DFT results

When hexagonal Ca3MnN3 (space group P63/m) is calculated with r2SCAN, the ρ_calc is 3.25 g/cm³, the energy above the lowest-energy combination of other phases is 24 meV atom⁻¹ and the crystal binding energy relative to isolated atoms is 4.43 eV/atom.
When ScAlNb2Te6 (space group P-3m1) is calculated with r²SCAN+rVV10 (remark: the magnetic order is undecided), the largest site-resolved magnetic moment is 0.46 μB, the magnetic polarization J is 0.02 T, the magnitude of the spin polarisation P at the Fermi energy is 43 % and the min(E_non-FM) − E_FM is 0.0 meV per magnetic atom.
When tetragonal BaZnO (space group P4/nmm) is calculated with r2SCAN, the E_f is -1.8 eV/atom.
When hexagonal AgAlO2 (space group P63/mmc) is calculated with G0W0 with the Bethe-Salpeter equation (from r²SCAN), the lowest direct exciton energy (G0W0+BSE) is 3.67 eV and the calculated electron–hole binding energy counted in the optical gap E_opt is 0.42 eV.
When Ni3GeS5 (space group P21/c) is calculated with r²SCAN+rVV10, the total magnetic moment per atom is 0.0 μB/atom.
We ran GW (G0W0 from r²SCAN) on hexagonal LiNO3 (space group P6122) (start: r²SCAN) and found that its calculated E_g is 8.9 eV.
We ran r2SCAN on monoclinic Ca2OSe (space group C2/m) and found that its E_f is -2.6 eV/atom.
When triclinic Ga2AlSbTe6 (space group P1) is calculated with r²SCAN+rVV10, the E_f is -0.3 eV/atom.
We ran r2SCAN on the (010) surface plane of orthorhombic CdGa6GeAs8 (space group Imm2) and found that its surface energy γ is 0.6 J m⁻².
We ran r2SCAN on monoclinic Cu3SiO5 (space group Pc) and found that its total magnetic moment per atom is 0.0 μB/atom.
When Mn2NiGe (space group I4/mmm) is calculated with r2SCAN, the modulus of elasticity in shear is 64 GPa and the Young's modulus E is 161 GPa.
We ran r²SCAN+rVV10 on the (001) surface plane of tetragonal La2Th3 (space group I4/mmm) and found that its surface energy γ is 0.8 J m⁻².
When LaYFe2Si4 (space group Amm2) is calculated with r2SCAN, the ρ_calc is 5.32 g/cm³, the crystal binding energy relative to isolated atoms is 5.09 eV/atom and the DOS at E_F is 0.37 per eV per atom.
When the (110) surface of CuFe2SnC2O4F12 (space group C2/c) is calculated with r²SCAN+rVV10 (remark: may be polar), the surface energy γ is 0.5 J m⁻².
When Li2Ba2Se3 (space group Pbam) (no spin) is calculated with r2SCAN, the E_f is -1.9 eV/atom.
When monoclinic RuWO5 (space group P21/c) is calculated with r²SCAN+rVV10, the ρ_calc is 7.92 g/cm³ and the crystal binding energy relative to isolated atoms is 5.94 eV/atom.